formula  symmetry  method  remark  formation energy [eV per atom]
strontium tungsten oxide SrWO₃  Imma  r2SCAN meta-GGA  doubtful  -2.58
ordered Sr₀.₅Ca₂.₅Zn₂  P4/mmm  GGA-PBEsol  -  -0.16